Calculated properties

formula & case & theory & remark & result \\
\hline
amorphous In-Ga-O with In:Ga = 1:5 & Ga atom (bonded to 4 O at 1.85 to 1.89 Å) (the 3rd highest in coupling of 3 such), defect-free, quenched sample 7 & DFT (r2SCAN) & such values missed their lab check; a learned potential made the glass & NQCC C_Q for Ga-71 9.7 MHz; asymmetry η$_Q$ of the quadrupole coupling tensor 0.26 \\
amorphous mixed oxide of indium, gallium and zinc in the atomic proportions 2:3:1 & Ga atom (with a share of the trapped electrons; neighbours O at 1.86, 1.88 and 1.94 Å; nearest metal In at 3.07 Å; 1.67 Å from the defect) at an O vacancy (charge 0; the missing O was bonded to 2 In and 2 Ga; nearest metals Ga at 1.7 Å, In at 1.9 Å, Ga at 2.6 Å, In at 2.7 Å and Ga at 3.6 Å) & LAK on r²SCAN geometries & such values missed their lab check; a learned potential made the glass & NQCC C_Q for Ga-71 -8.9 MHz; asymmetry η$_Q$ of the quadrupole coupling tensor 0.72 \\
amorphous mixed oxide of indium, gallium and zinc in the atomic proportions 1:4:1 & Ga atom (bonded to 4 O; 3.78 Å from the defect) at an O vacancy (charge 0; the missing O was bonded to 2 Ga and 1 Zn; nearest metals Zn at 1.3 Å, Ga at 1.5 Å, Ga at 2.9 Å, Ga at 3.2 Å and Ga at 3.3 Å) & HSE06 on r²SCAN geometries & such values missed their lab check; a learned potential made the glass & NQCC C_Q for Ga-71 21.6 MHz \\
amorphous mixed oxide of indium, gallium and zinc in the atomic proportions 3:2:1 & Ga atom (with a share of the trapped electrons; neighbours O at 1.85, 1.88 and 1.98 Å; nearest metal In at 2.88 Å; 1.82 Å from the defect) at an O vacancy (charge 0; the missing O was bonded to 1 In and 2 Ga; nearest metals In at 1.7 Å, Ga at 1.8 Å, Ga at 2.6 Å, Ga at 3.1 Å and In at 3.8 Å) & LAK on r²SCAN geometries & such values missed their lab check; a learned potential made the glass & NQCC C_Q for Ga-71 24.6 MHz; asymmetry η$_Q$ of the quadrupole coupling tensor 0.81 \\
amorphous Ga-Zn oxide (Ga:Zn = 1:1) & Ga atom (bonded to 4 O; 3.66 Å from the defect) at an O vacancy (charge +2; the missing O was bonded to 2 Ga and 1 Zn; nearest metals Zn at 2.1 Å, Ga at 2.1 Å, Ga at 2.5 Å, Ga at 3.1 Å and Ga at 3.7 Å) & DFT (r2SCAN) & such values missed their lab check; a learned potential made the glass; includes a lasting rearrangement of the glass & NQCC C_Q for Ga-71 -13.4 MHz; asymmetry η$_Q$ of the quadrupole coupling tensor 0.33 \\
amorphous Ga-Zn-O with Ga:Zn = 1:5 & Ga atom (bonded to 4 O; to 5 O without the defect; 2.38 Å from the defect) at an O vacancy (charge +2; the missing O was bonded to 1 Ga and 2 Zn; nearest metals Ga at 2.4 Å, Zn at 2.7 Å, Zn at 2.7 Å, Zn at 2.7 Å and Zn at 2.8 Å) & LAK on r²SCAN geometries & such values missed their lab check; a learned potential made the glass & NQCC C_Q for Ga-71 19.6 MHz \\
amorphous Ga-Zn oxide (Ga:Zn = 2:1) & Ga atom (bonded to 5 O at 1.86 to 2.09 Å), defect-free, quenched sample 6 & DFT (r2SCAN) & such values missed their lab check; a learned potential made the glass & NQCC C_Q for Ga-71 21.7 MHz; asymmetry η$_Q$ of the quadrupole coupling tensor 0.30 \\
amorphous mixed oxide of indium, gallium and zinc in the atomic proportions 1:3:2 & Ga atom (bonded to 6 O; to 5 O without the defect; 3.99 Å from the defect) at an O vacancy (charge 0; the missing O was bonded to 1 In and 2 Zn; nearest metals Zn at 1.8 Å, In at 1.8 Å, Zn at 1.8 Å, In at 3.4 Å and In at 3.4 Å) & DFT (r2SCAN) & such values missed their lab check; a learned potential made the glass & NQCC C_Q for Ga-71 -21.1 MHz; asymmetry η$_Q$ of the quadrupole coupling tensor 0.52 \\
amorphous Ga-Zn oxide (Ga:Zn = 1:2) & Ga atom (bonded to 4 O at 1.81 to 1.97 Å), defect-free, quenched sample 3 & DFT (r2SCAN) & such values missed their lab check; a learned potential made the glass & NQCC C_Q for Ga-71 25.3 MHz; asymmetry η$_Q$ of the quadrupole coupling tensor 0.88 \\
amorphous Ga-Zn oxide (Ga:Zn = 5:1) & Ga atom (bonded to 4 O; 3.66 Å from the defect) at an O vacancy holding one H (charge +1; as H on metal; the missing O was bonded to 3 Ga; nearest metals Ga at 1.8 Å, Ga at 2.1 Å, Ga at 2.9 Å, Ga at 3.1 Å and Ga at 3.7 Å) & LAK on r²SCAN geometries & such values missed their lab check; a learned potential made the glass; includes a lasting rearrangement of the glass & NQCC C_Q for Ga-71 7.8 MHz \\
Ga$_2$O$_3$ with an amorphous structure & Ga atom (neighbours O at 1.82, 1.84 and 1.87 Å; H at 1.53 Å; nearest metal Ga at 3.05 Å; 1.53 Å from the defect) at an O vacancy holding one H (charge -1; as H on metal; the missing O was bonded to 3 Ga; nearest metals Ga at 1.9 Å, Ga at 1.9 Å, Ga at 2.0 Å, Ga at 2.6 Å and Ga at 3.2 Å) & HSE06 on r²SCAN geometries & such values missed their lab check; a learned potential made the glass; metals trap two of the electrons & NQCC C_Q for Ga-71 -24.0 MHz; asymmetry η$_Q$ of the quadrupole coupling tensor 0.49 \\
amorphous mixed oxide of indium, gallium and zinc in the atomic proportions 1:1:2 & Ga atom (bonded to 4 O; 3.02 Å from the defect) at interstitial H (charge -1; as H on metal; nearest metals Zn at 1.6 Å, Ga at 1.8 Å, Zn at 2.9 Å, Ga at 3.0 Å and Ga at 3.3 Å) & DFT (r2SCAN) & such values missed their lab check; a learned potential made the glass; usually not the lowest form at this charge; includes a lasting rearrangement of the glass & NQCC C_Q for Ga-71 -11.8 MHz; asymmetry η$_Q$ of the quadrupole coupling tensor 0.68 \\